First-principles data

At the PBEsol level, Si: silicon with 1 Pd and 2 H added, and 1 Si removed, in charge state −1, structure c0b74b shows an energy change from the start of -1.94 eV.